crystal	system	method	remark	result
bare Pt(111)	ordered monolayer of the thiol C12H26S (R-SH → RS* + ½ H2, R = dodecyl), 4.28 molecules per nm², 2 per cell	BEEF-vdW on rev-vdW-DF2 geometries	this kind of calculation missed its lab check; such changes were mostly too negative	change in work function after coating (Δφ) -2.04 eV
gas-phase reaction TiF4 → TiF3 + F	-	ωB97M-V//PBE0-D3(BJ)	-	DH_298 (bond dissociation enthalpy) 541.7 kJ/mol; reaction Gibbs energy, Δ_rG, at T = 298 K and p = 1 bar 496 kJ/mol; reaction Gibbs energy, Δ_rG, at T = 500 K and p = 1 bar 465 kJ/mol; reaction Gibbs energy, Δ_rG, at T = 700 K and p = 1 bar 435 kJ/mol
gas-phase dissociative electron attachment e⁻ + TiMeCl2 → TiCl2 + CH3⁻	-	PBE0-D3(BJ)//ωB97X-D3(BJ)	not checked against measurements	thermodynamic energy threshold E_thr at 0 K 2.55 eV
Si(100)(2×1) with two H atoms per dimer (one on each Si)	etch step (*Si)2(*SiH)SnF + HF(g) → (*Si)(*SiH)SnF2 + *SiH (HF breaking the Sn-Si back bond; Sn in place of the reacting Si atom), in-plane cell area of 1.18 nm²	r²SCAN+rVV10	its k-points omit Γ, so the gap may be too wide	calculated E_gap (thin slab, incl. surface states, before reaction) 1.62 eV; calculated band gap of the thin slab at the transition state, including surface states 1.55 eV; calculated electronic gap of the thin slab model with surface-bound products, counting surface states 1.74 eV
InMe3 adsorbed on bare CoSi2(111), ending in a Si-Co-Si trilayer	associative (non-dissociative) adsorption at 0.91 nm⁻²	vdW-DF2	not checked against measurements; at best metastable, as a reacted form is lower in r2SCAN+rVV10	binding energy to the surface (negative if bound) -0.57 eV
B1 magnesia	Bᵢ defect	r²SCAN with HSE06 band edges	a lower state may be missing; the host's gap may be too narrow	(0/1-) defect level above the top of the valence band 5.31 eV; (0/1-) defect level below the bottom of the conduction band 1.23 eV
gaseous MoCl(CO)3⁺	triplet, cation of: tricarbonylchloromolybdenum	ωB97X-D3(BJ)	-	distance between Mo and Cl 2.214 Å; smallest molybdenum–carbon internuclear separation (central atom to ligand) 2.010 Å; max. central atom-ligand distance d(Mo-C) 2.203 Å; smallest angle between two Mo–C bonds at the same Mo atom 89 °; largest C–Mo–C bond angle 92 °; smallest angle subtended at molybdenum by its carbon and chlorine neighbours 102 °
surface reaction cyclo[C(CH₃)CH₂CH₂CH₂CH₂](ads) → cyclo[C(CH₃)CH₂CH₂CH₂CH](ads) + H(ads) on Ir(111)	-	RPBE//rev-vdW-DF2	-	activation energy (E_a) relative to the adsorbed reactant state 0.39 eV